{"formula": "trigonal Cd5MgSe2Te4", "sg": "#156", "xc": "GAM", "θD from elastic constants [K]": 163.9}
{"formula": "TiRhP", "sg": "Pnma", "xc": "DFT-PBEsol", "θD from elastic constants [K]": 547.0}
{"formula": "rhombohedral BiISr2", "sg": "#166", "xc": "DFT-r2SCAN", "θD from elastic constants [K]": 155.2}
{"formula": "Ba2SrPbTe4", "sg": "P2/m", "case": "on the lattice of Ba2SrCaTe4", "xc": "DFT-r2SCAN", "θD from elastic constants [K]": 183.7}
{"formula": "trigonal Mg4O9Ta2", "sg": "#150", "xc": "SevenNet-l3i5 (machine-learned potential)", "θD from elastic constants [K]": 408.8}
{"formula": "monoclinic Rb2SbScTe4", "sg": "#10", "xc": "DFT-r2SCAN", "θD from elastic constants [K]": 194.0}
{"formula": "hexagonal SiSn", "sg": "#186", "xc": "DFT-PBEsol", "θD from elastic constants [K]": 320.8}
{"formula": "BaMgSbH", "sg": "P4/nmm", "xc": "DFT-r2SCAN", "θD from elastic constants [K]": 249.2}
{"formula": "VHg", "sg": "R-3m", "xc": "MACE-MPA-0 (machine-learned potential)", "remark": "not the ground state", "θD from elastic constants [K]": 205.9}
{"formula": "orthorhombic NZnZr2", "sg": "#63", "xc": "DFT-PBEsol", "θD from elastic constants [K]": 464.8}
{"formula": "tetragonal Br6CdCs2Pd", "sg": "#139", "xc": "DFT-PBEsol", "θD from elastic constants [K]": 139.1}
{"formula": "cubic LaSi3", "sg": "#221", "xc": "DFT-r2SCAN", "θD from elastic constants [K]": 397.1}
{"formula": "orthorhombic AlAuMnNi", "sg": "#47", "xc": "DFT-PBEsol", "remark": "not the ground state", "θD from elastic constants [K]": 341.6}
{"formula": "YGaCl6", "sg": "R-3", "xc": "DFT-PBEsol", "θD from elastic constants [K]": 277.9}
{"formula": "monoclinic Al3As3Ga5Sb5", "sg": "#6", "xc": "PET-OMat-S (machine-learned potential)", "θD from elastic constants [K]": 262.9}
{"formula": "monoclinic Ga2N4SnZn", "sg": "#6", "xc": "DFT-PBEsol", "θD from elastic constants [K]": 516.1}